{"formula": "ScCu2Al2", "sg": "I4/mmm", "xc": "r2SCAN meta-GGA", "ωp [eV]": 6.20, "rms band velocity at the Fermi level [×10⁵ m/s]": 7.01, "product of electrical resistivity ρ and carrier mean free path λ [×10⁻¹⁶ Ω m²]": 9.26, "lowest free-carrier plasma energy [eV]": 5.80, "largest principal plasma frequency [eV]": 6.40, "product of resistivity and electron mean free path along the most favourable axis [×10⁻¹⁶ Ω m²]": 8.62}
{"formula": "Co5Ni6Pt", "sg": "Cmmm", "xc": "r2SCAN meta-GGA", "ωp [eV]": 5.82, "rms band velocity at the Fermi level [×10⁵ m/s]": 4.59, "product of electrical resistivity ρ and carrier mean free path λ [×10⁻¹⁶ Ω m²]": 9.24, "lowest free-carrier plasma energy [eV]": 5.70, "largest principal plasma frequency [eV]": 5.89, "product of resistivity and electron mean free path along the most favourable axis [×10⁻¹⁶ Ω m²]": 8.95}
{"formula": "Mg5Au6Ga", "sg": "Immm", "xc": "r2SCAN meta-GGA", "ωp [eV]": 7.07, "rms band velocity at the Fermi level [×10⁵ m/s]": 11.4, "product of electrical resistivity ρ and carrier mean free path λ [×10⁻¹⁶ Ω m²]": 11.6, "lowest free-carrier plasma energy [eV]": 6.69, "largest principal plasma frequency [eV]": 7.40, "product of resistivity and electron mean free path along the most favourable axis [×10⁻¹⁶ Ω m²]": 10.7}
{"formula": "Ag2Au2In", "sg": "C2/c", "xc": "r2SCAN meta-GGA", "ωp [eV]": 6.99, "rms band velocity at the Fermi level [×10⁵ m/s]": 10.8, "product of electrical resistivity ρ and carrier mean free path λ [×10⁻¹⁶ Ω m²]": 11.7, "lowest free-carrier plasma energy [eV]": 6.47, "largest principal plasma frequency [eV]": 7.58, "product of resistivity and electron mean free path along the most favourable axis [×10⁻¹⁶ Ω m²]": 10.5}
{"formula": "Ta6NiRh5", "sg": "Immm", "xc": "r2SCAN meta-GGA", "ωp [eV]": 6.08, "rms band velocity at the Fermi level [×10⁵ m/s]": 5.52, "product of electrical resistivity ρ and carrier mean free path λ [×10⁻¹⁶ Ω m²]": 7.79, "lowest free-carrier plasma energy [eV]": 5.85, "largest principal plasma frequency [eV]": 6.21, "product of resistivity and electron mean free path along the most favourable axis [×10⁻¹⁶ Ω m²]": 7.17}
{"formula": "Zr6CrSi2", "sg": "P-62m", "xc": "r2SCAN meta-GGA", "ωp [eV]": 1.98, "rms band velocity at the Fermi level [×10⁵ m/s]": 1.95, "product of electrical resistivity ρ and carrier mean free path λ [×10⁻¹⁶ Ω m²]": 26.3, "lowest free-carrier plasma energy [eV]": 1.81, "largest principal plasma frequency [eV]": 2.28, "product of resistivity and electron mean free path along the most favourable axis [×10⁻¹⁶ Ω m²]": 20.2}
{"formula": "NiCoSb2S2", "sg": "P21", "xc": "r2SCAN meta-GGA", "ωp [eV]": 1.58, "rms band velocity at the Fermi level [×10⁵ m/s]": 2.95, "product of electrical resistivity ρ and carrier mean free path λ [×10⁻¹⁶ Ω m²]": 69.0, "lowest free-carrier plasma energy [eV]": 1.47, "largest principal plasma frequency [eV]": 1.65, "product of resistivity and electron mean free path along the most favourable axis [×10⁻¹⁶ Ω m²]": 62.8}
{"formula": "Sr2Ir4AlSi3", "sg": "P-4m2", "xc": "r2SCAN meta-GGA", "ωp [eV]": 4.06, "rms band velocity at the Fermi level [×10⁵ m/s]": 5.49, "product of electrical resistivity ρ and carrier mean free path λ [×10⁻¹⁶ Ω m²]": 16.7, "lowest free-carrier plasma energy [eV]": 3.15, "largest principal plasma frequency [eV]": 4.44, "product of resistivity and electron mean free path along the most favourable axis [×10⁻¹⁶ Ω m²]": 13.9}
{"formula": "Ta5Rh", "sg": "Cmmm", "xc": "r2SCAN meta-GGA", "ωp [eV]": 5.08, "rms band velocity at the Fermi level [×10⁵ m/s]": 5.12, "product of electrical resistivity ρ and carrier mean free path λ [×10⁻¹⁶ Ω m²]": 10.7, "lowest free-carrier plasma energy [eV]": 3.91, "largest principal plasma frequency [eV]": 5.90, "product of resistivity and electron mean free path along the most favourable axis [×10⁻¹⁶ Ω m²]": 8.00}
{"formula": "Sc3Ni2RhSn3", "sg": "P-62m", "xc": "r2SCAN meta-GGA", "ωp [eV]": 2.96, "rms band velocity at the Fermi level [×10⁵ m/s]": 4.10, "product of electrical resistivity ρ and carrier mean free path λ [×10⁻¹⁶ Ω m²]": 24.1, "lowest free-carrier plasma energy [eV]": 1.22, "largest principal plasma frequency [eV]": 4.83, "product of resistivity and electron mean free path along the most favourable axis [×10⁻¹⁶ Ω m²]": 9.45}
{"formula": "SrNi2In5", "sg": "Immm", "xc": "r2SCAN meta-GGA", "ωp [eV]": 4.35, "rms band velocity at the Fermi level [×10⁵ m/s]": 7.30, "product of electrical resistivity ρ and carrier mean free path λ [×10⁻¹⁶ Ω m²]": 20.1, "lowest free-carrier plasma energy [eV]": 3.85, "largest principal plasma frequency [eV]": 4.89, "product of resistivity and electron mean free path along the most favourable axis [×10⁻¹⁶ Ω m²]": 16.2}
{"formula": "LaZn", "sg": "Cmcm", "xc": "r2SCAN meta-GGA", "ωp [eV]": 3.45, "rms band velocity at the Fermi level [×10⁵ m/s]": 3.65, "product of electrical resistivity ρ and carrier mean free path λ [×10⁻¹⁶ Ω m²]": 16.0, "lowest free-carrier plasma energy [eV]": 2.57, "largest principal plasma frequency [eV]": 4.14, "product of resistivity and electron mean free path along the most favourable axis [×10⁻¹⁶ Ω m²]": 11.4}
{"formula": "Mg6NiCu5", "sg": "Immm", "xc": "r2SCAN meta-GGA", "ωp [eV]": 7.11, "rms band velocity at the Fermi level [×10⁵ m/s]": 9.38, "product of electrical resistivity ρ and carrier mean free path λ [×10⁻¹⁶ Ω m²]": 9.45, "lowest free-carrier plasma energy [eV]": 6.89, "largest principal plasma frequency [eV]": 7.27, "product of resistivity and electron mean free path along the most favourable axis [×10⁻¹⁶ Ω m²]": 9.17}
{"formula": "YNiGe3", "sg": "I4mm", "xc": "r2SCAN meta-GGA", "ωp [eV]": 4.76, "rms band velocity at the Fermi level [×10⁵ m/s]": 9.02, "product of electrical resistivity ρ and carrier mean free path λ [×10⁻¹⁶ Ω m²]": 20.1, "lowest free-carrier plasma energy [eV]": 2.59, "largest principal plasma frequency [eV]": 5.54, "product of resistivity and electron mean free path along the most favourable axis [×10⁻¹⁶ Ω m²]": 15.2}
{"formula": "half-Heusler NbCoSb", "sg": "F-43m", "xc": "r2SCAN meta-GGA", "ωp [eV]": 3.02, "rms band velocity at the Fermi level [×10⁵ m/s]": 2.21, "product of electrical resistivity ρ and carrier mean free path λ [×10⁻¹⁶ Ω m²]": 14.2, "current spin polarization [%]": 96}
{"formula": "Ag5Au5Ga2", "sg": "C2/m", "xc": "r2SCAN meta-GGA", "ωp [eV]": 6.63, "rms band velocity at the Fermi level [×10⁵ m/s]": 10.6, "product of electrical resistivity ρ and carrier mean free path λ [×10⁻¹⁶ Ω m²]": 12.2, "lowest free-carrier plasma energy [eV]": 5.95, "largest principal plasma frequency [eV]": 6.98, "product of resistivity and electron mean free path along the most favourable axis [×10⁻¹⁶ Ω m²]": 11.0}